Simulation summary

| Compound | Space group | System | Theory | Remark | Result |
|---|---|---|---|---|---|
| amorphous In-Ga-Zn oxide (In:Ga:Zn = 4:1:1) | - | O atom (bonded to 3 In and 1 Zn; 3.90 Å from the defect) at an O vacancy holding two H (charge 0; as two H on metals; the missing O was bonded to 3 In and 1 Ga; nearest metals In at 2.2 Å, In at 2.2 Å, In at 2.2 Å, Ga at 2.3 Å and In at 3.1 Å) | DFT-r2SCAN | such values missed their lab check; a learned potential made the glass | ¹⁷O quadrupole coupling C_Q (eQV_zz/h) 1.58 MHz; asymmetry parameter η of the electric field gradient tensor 0.69 |
| H-saturated Si<sub>0.5</sub>Ge<sub>0.5</sub>(100)-(2×1) with one H per dimerized surface atom | - | band of the Hf-Si stretch of Si bonded to three Ge and Hf (mixed with the motion of the slab's own bonds; Hf-Cl stretch of Cl bonded to Hf; one mode per cell) at the reacting site after the step Si-H* + HfCl4 → Si-HfCl3* + HCl, simulation cell of 1.2 nm² | r2SCAN+rVV10 | one random arrangement of the alloy; the product may have lower forms | avg. bond length (stretching bonds) 2.638 Å; Cartesian interatomic force constant along the bond 7.6 eV/Å² |
| m-hafnium oxide | - | Mo-on-Hf substitution, spin-polarized, total moment 1 μB at charge state -3 and 0 μB at charge state -4, not the lowest-energy structure but a metastable one at charge state -3 | HISS | one charge is never the lowest (negative U); such values missed their lab check | reorganisation energy λ for q = -3, starting at the q = -4 equilibrium geometry 1.05 eV; Huang–Rhys factor on the q = -3 potential energy surface, starting from the q = -4 structure 35; ħω_eff, charge state q = -3, along the -3/-4 configuration coordinate 24 meV; reorganisation energy λ for q = -4, starting at the q = -3 equilibrium geometry 1.01 eV; Huang–Rhys factor on the q = -4 potential energy surface, starting from the q = -3 structure 30; ħω_eff, charge state q = -4, along the -3/-4 configuration coordinate 27 meV |
| amorphous In-Ga-Zn oxide (In:Ga:Zn = 2:1:2) | - | O atom (bonded to 2 Ga and 1 Zn at 1.81 to 1.95 Å), defect-free, quenched sample 1 | LAK on r2SCAN geometries | such values missed their lab check; a learned potential made the glass | ¹⁷O quadrupole coupling C_Q (eQV_zz/h) 4.88 MHz |
| diamond cubic silicon | - | Nb on a lattice site, off-centre Nb configuration, q = +1, n<sub>def</sub> = 1 × 10^20 cm^-3, phonon–electron scattering omitted | PBEsol (partly with r2SCAN force constants) + T-matrix and Boltzmann transport | the same calculation in r2SCAN missed its lab check on dopants that give free carriers; from a small supercell, whose images affect the defect strongly | average phonon-defect scattering rate at 1 THz due to the mass difference only 0.20 ns⁻¹; average phonon-defect scattering rate at 1.5 THz due to the mass difference only 1.4 ns⁻¹; average phonon-defect scattering rate at 2 THz due to the mass difference only 7.4 ns⁻¹; average phonon-defect scattering rate at 3 THz due to the mass difference only 160 ns⁻¹; average phonon-defect scattering rate at 4 THz due to the mass difference only 54 ns⁻¹; average phonon-defect scattering rate at 6 THz due to the mass difference only 42 ns⁻¹ |
| CH<sub>3</sub>COOH(aq) + Si(CH<sub>3</sub>)<sub>3</sub>(OSiH<sub>3</sub>)(aq) → Si(CH<sub>3</sub>)<sub>3</sub>(OC(O)(CH<sub>3</sub>))(aq) + SiH<sub>3</sub>(OH)(aq) | - | 1 mol dm⁻³ in pure water, undissociated forms, no explicit solvent | PBE0-D3(BJ)/SMD//B3LYP-D4 | checked against only a few measurements | G(products) − G(reactants) at 25 °C 20.6 kJ/mol |
| gas-phase reaction Al(CH3CH(CH2)CH3)2(dmap) → Al(CH3CH(CH2)CH3)2 + dmap | - | dmap: 1-dimethylamino-2-propoxide | r2SCAN+rVV10//PBE0-D3(BJ) | not checked against measurements | reaction enthalpy Δ<sub>r</sub>H at T = 298 K 532.3 kJ/mol |
| I loss from cyclo[CH(SiI<sub>3</sub>)CHCHCHCH]* to the surface, giving cyclo[CH(SiI<sub>2</sub>)CHCHCHCH]* + I*, on Co/Si-terminated CoSi(100) | - | - | rev-vdW-DF2 | not checked against measurements; a bond is so stretched that an adsorbate may be little more than its pieces | ΔE of reaction with adsorbates at infinite separation -2.06 eV |
| *SiClI<sub>2</sub> → *SiClI + *I on NbSi<sub>2</sub>(10-12) (Si-terminated) | - | - | optB88-vdW//rev-vdW-DF2 | the same calculation in rev-vdW-DF2 missed its lab check | energy barrier for the surface reaction from the adsorbed initial state 0.08 eV |
| free pair of neutral molybdenum atoms | - | lowest-energy electronic state found | scalar-relativistic r2SCAN | - | ΔE from the lowest to the next-lowest electronic configuration found at R = 0.8 Å 0.42 eV; ΔE from the lowest to the next-lowest electronic configuration found at R = 0.9 Å 0.83 eV; ΔE from the lowest to the next-lowest electronic configuration found at R = 1 Å 0.81 eV; ΔE from the lowest to the next-lowest electronic configuration found at R = 1.1 Å 0.69 eV; ΔE from the lowest to the next-lowest electronic configuration found at R = 1.2 Å 0.60 eV; ΔE from the lowest to the next-lowest electronic configuration found at R = 1.3 Å 0.57 eV |
| gaseous PtOBr⁺ | - | triplet, cation of: bromooxoplatinum | PBE0-D3(BJ)//ωB97X-D3(BJ) | the singlet is spin-contaminated, so the true gap may differ much | singlet–triplet electronic energy gap (E<sub>S</sub> − E<sub>T</sub>) 0.43 eV |
| sinoite (disilicon dinitride oxide) | - | Fe-on-Si substitution, charge 0, spin 2, about C1 symmetry, nucleus: N with 2 Si at 1.73 Å and 1 Fe at 1.81 Å, 1.81 Å from the atom with the most spin | DD-PBE0 on HSE06 geometries | - | ¹⁴N Fermi contact hyperfine constant 1.50 MHz; dipolar hyperfine coupling T of ¹⁴N (A∥ = A<sub>iso</sub> + 2T) -3.92 MHz; net spin within the atom's Voronoi cell -0.132 electrons |
| the gas-phase dissociative electron attachment e⁻ + RuFCl3 → RuCl3 + F⁻ | - | - | ωB97M-V//ωB97X-D3(BJ) | not checked against measurements; a ground state's spin is unsure | E<sub>th</sub> (thermochemical, 0 K) -0.10 eV |
| gas-phase reaction CHICO → CHI + CO | - | - | CCSD(T)//PBE0-D3(BJ) | not checked against measurements; a ground state's spin is unsure | reaction enthalpy Δ<sub>r</sub>H at T = 298 K 260.5 kJ/mol |
| isolated neutral Ni–Kr atom pair | - | lowest electronic state found, relative to the separated-atom limit | scalar-relativistic CCSD(T) | not checked against measurements; less sure, as one determinant describes the pair poorly | V(r = 2 Å) 1.231 eV; V(r = 2.6 Å) 0.234 eV; V(r = 2.8 Å) 0.238 eV |
| gallium arsenide | P6<sub>3</sub>mc | intrinsic I<sub>2</sub> fault on the (0001) plane | DFT-r2SCAN | - | expansion normal to the fault plane -0.036 Å; −eΔφ across the fault, going toward the cation face (φ = electrostatic potential) 0.001 eV |
| SiH<sub>3</sub>SiH<sub>2</sub>(ads) → SiH<sub>3</sub>(ads) + SiH<sub>2</sub>(ads) on hexagonal MoSi<sub>2</sub>(10-11) (Si termination) | - | - | harmonic transition-state theory on rev-vdW-DF2 | this method missed its lab check on barriers; further bonds break past the saddle | log10 k<sub>b</sub> (s⁻¹ per site, unit coverages) at 300 °C 5.8 |
| the gas-phase dissociative electron attachment e⁻ + HNEt2 → NHEt⁻ + C2H5 | - | parent molecule: diethylamine | B2GP-PLYP-D3(BJ)//ωB97X-D3(BJ) | not checked against measurements | E<sub>th</sub> (thermochemical, 0 K) 2.85 eV |
| am-InGaZnO<sub>4</sub> | - | O atom (neighbours Ga at 1.84 Å (which has 4 O), Ga at 2.09 Å (5 O), Zn at 2.25 Å (5 O), In at 2.25 Å (6 O)), no defects, quench #1, broadening = 1 eV, energy calibrated to expt. ZnO peak | r2SCAN with half a core hole | not checked against measurements; a learned potential made the glass | O K-edge absorption cross section at the 1st of 2 peaks 1.02 Mb; oxygen K-edge photoabsorption cross section at peak 2 of 2 1.17 Mb |
| fcc Rh(111)/F/fcc Rh(111) junction with 12.4 F atoms per nm² | - | stack order from bottom to top, close-packed directions parallel, twin-related electrodes | DFT-r2SCAN | an idealized interface | average Bader charge per F atom in the interlayer -0.62 e; nearest-neighbour F–Rh spacing (minimum) 1.98 Å |
| reaction Ru(Me-amd)2(CO)2* + O* → Ru(CH3NC(CH2)NCH3)(Me-amd)(CO)2* + OH* on Ru(10-11) | - | Me-amd: N,N'-dimethylacetamidinate | r2SCAN+rVV10//rev-vdW-DF2 | this method puts whole depositions too far uphill | ΔE of reaction with adsorbates at infinite separation -0.12 eV |
| calcium and hafnium co-doped AlN, hexagonal BN-like polymorph with planarity enforced, 12.5% and 12.5% of cation sites respectively | - | fully relaxed Al<sub>36</sub>Ca<sub>6</sub>Hf<sub>6</sub>N<sub>48</sub> supercell, one special quasi-random structure | HSE06 on r2SCAN+rVV10 geometries | not checked against measurements | ΔE relative to wurtzite 163.4 meV per formula unit |
| wurtzite GaN | P63mc | interstitial Mg | HSE06 + a hydrogenic model with r2SCAN's band mass | a lower state may be missing; the host's gap may be too narrow; this method missed its lab check | (2+/+) defect level above the top of the valence band 3.10 eV; (2+/+) defect level below the bottom of the conduction band 0.11 eV; (+/0) defect level above the top of the valence band 3.19 eV; donor ionization energy (+/0) 0.03 eV |
| isolated neutral Ni–Cu atom pair | - | most stable electronic state found within the spin-unrestricted approach | scalar-relativistic MP2 | unlike r2SCAN's | net number of unpaired spins at a separation of 0.9 Å 5 |
| clean Ir(111) | - | C atom (in C14H17Ru; bonded to 3 H and C; 3.3 Å above the adsorbate-free surface's top heavy atom) of reacted Ru(EtCp)2 (split into C14H17Ru (on Ir) and H (on Ir)), at a coverage of 0.98/nm² | RPBE ΔSCF on r2SCAN+rVV10 geometries | not checked against measurements; other products may be lower | core-level C 1s binding-energy shift (relative to C bonded to 3 H and C in gaseous Ru(EtCp)2, after adding the adsorbate-free surface's work function) -0.55 eV |
| germanium-doped Hf<sub>0.5</sub>Zr<sub>0.5</sub>O<sub>2</sub> in the polar Pca2_1 phase, Ge on 6.25% of cation sites | - | (111) film, -2% biaxial strain, Hf<sub>15</sub>Zr<sub>15</sub>Ge<sub>2</sub>O<sub>64</sub> SQS cell, single domain, axis 1 = long axis, axis 3 ∥ P (fluorite reference) | r2SCAN+rVV10 | not checked against measurements | piezoelectric constant e<sub>33</sub> -2.47 C/m²; piezoelectric constant e<sub>31</sub> -2.39 C/m²; piezoelectric constant e<sub>32</sub> -2.41 C/m²; piezoelectric constant e<sub>15</sub> -0.38 C/m²; piezoelectric constant e<sub>24</sub> 0.96 C/m² |
| reaction of adsorbed MoCl<sub>5</sub> with adsorbed Si to form adsorbed MoCl<sub>4</sub> and adsorbed SiCl on the Si-terminated (110) facet of Mo<sub>5</sub>Si<sub>3</sub> | - | - | rev-vdW-DF2 | this method missed its lab check; further bonds break past the saddle | activation energy relative to the separately adsorbed reactants 1.08 eV |
| Σ29 (520)[001] symmetric tilt grain boundary in bcc Ta | - | - | RPBE | the same calculation in r2SCAN missed its lab check | grain-boundary energy, γ<sub>GB</sub> 1.507 J/m2 |
| clean Mo(110) | - | ordered monolayer of the phosphonic acid C6H7O3P (R-PO(OH)2 → RPO3* + H2, R = phenyl), coverage 4.09 molecules nm⁻², 2 per surface cell | rev-vdW-DF2 | this kind of calculation missed its lab check; such changes were mostly too negative | ΔWF upon coating -1.69 eV |
| NH<sub>2</sub>⁻ + Ni(NH<sub>2</sub>) fragmentation channel in DEA to gaseous Ni(NH<sub>2</sub>)<sub>2</sub> | - | - | r2SCAN-D4//ωB97X-D3(BJ) | not checked against measurements | E<sub>th</sub> (thermochemical, 0 K) 2.89 eV |
| alpha-quartz SiO2 | P3221 | P on Si's site next to interstitial F, charge +1, spin 1/2, about C1 symmetry, nucleus: O with 2 Si at 1.60 to 1.63 Å, 2.41 Å from the atom with the most spin | r2SCAN on HSE06 geometries | HSE06, which gave the structure, may spread the hole too far | ¹⁷O quadrupole coupling constant -4.88 MHz; net spin within the atom's Voronoi cell 0.023 electrons |
| amorphous oxide with a metal composition of In:Ga:Zn = 1:4:1 | - | Ga atom (bonded to 5 O; to 4 O without the defect; 2.47 Å from the defect) at interstitial H (charge -1; as a hydroxyl; nearest metals Ga at 2.4 Å, Ga at 2.5 Å, In at 2.6 Å, Ga at 2.7 Å and In at 2.9 Å) | DFT-r2SCAN | not checked against measurements; a learned potential made the glass; metals trap two of the electrons, and in HSE06 such forms are almost never as stable as charge +1; includes a lasting rearrangement of the glass; without the cell's charged background, about 0.2 eV higher per unit of positive charge; with the core hole its sign may differ | ΔE<sub>B</sub>(Ga 1s, initial state) with respect to the pristine-film Ga average 0.01 eV; initial-state ΔBE(Ga 1s) vs. the same atom without the defect -0.12 eV |